crystal; symmetry; theory; remark; ΔH_mix relative to AuIn2 (Fm-3m) and NiIn2 (Fm-3m) [meV atom⁻¹]
NiAuIn4; P4/mmm; rSCAN; doubtful: it includes the strain energy of another functional's geometry; 1.755